Computed values

Compound; Symmetry; System; Theory; Remark; ⁶⁹Ga quadrupole coupling constant [MHz]; Voronoi spin population of the atom [electrons]
hexagonal GaN; -; vacancy–B complex (V_Ga–B_Ga), charge -2, spin 1/2, about C1 symmetry, nucleus: Ga with 4 N at 1.94 to 2.00 Å, 3.25 Å from the atom with the most spin; r2SCAN on HSE06 geometries; -; -6.73; -0.002
ZnGaInO4; P2/m; N–Al complex (N_O–Al_Zn), Ga and Zn ordered in rows, charge +1, spin 1/2, on the O site with 2 Ga and 2 Zn at a mean 2.03 Å, about Cs symmetry, nucleus: Ga with 4 O at 1.87 to 2.17 Å and 1 N at 1.96 Å, 1.96 Å from the atom with the most spin, mean of 2 alike; r2SCAN on HSE06 geometries; -; 12.5; -0.010
beta-Ga2O3; C2/m; O–Si complex (O_i–Si_Ga), charge 0, spin 1/2, on the Ga site with 4 O at a mean 1.84 Å, about C1 symmetry, nucleus: Ga with 6 O at 1.93 to 2.12 Å, 2.6 Å from the atom with the most spin; DD-PBE0 on HSE06 geometries; this charge is never the stable one; -15.8; -0.004